DFT results

rutile TiO₂, clean (110) surface, ordered monolayer of the thiol C6H6S (R-SH → RS* + H*, R = phenyl, H* on a surface anion), surface density 3.49 molecules per nm², 2 in each cell / optB88-vdW on rev-vdW-DF2 geometries (remark: this kind of calculation missed its lab check; sensitive to the slab's thickness; such changes were mostly too negative; protons moved, so the layer isn't quite the equation's product) / coating-induced vacuum level shift without band bending: -1.06 eV
substitutional C on the O site plus added H near the a-SiO₂/a-InGaZnO₄ heterointerface (interface model 2), depth in a-InGaZnO₄ = 1.9 Å, relative to interface 1 / TASK (remark: one site in one model; a metastable level in HSE06; includes a wider rearrangement of the stack; an unsure charge correction; its depth differs with its charge; the same calculation in HSE06 missed its lab check) / ε(+4/+3) − E_VBM, a-InGaZnO₄: 1.21 eV